Crystal, Symmetry, Theory, Result
K2LiVO4, C2/m, r2SCAN, formation energy -2.45 eV per atom
Mn₃GaN, "Pm3̄m, no. 221", r2SCAN, formation energy -0.41 eV per atom
L21-Ni₂TiAl, -, r2SCAN, volume 12.5 Å³ per atom
CuV₂O₆, "P1̄, no. 2", r2SCAN+U, bulk modulus 39 GPa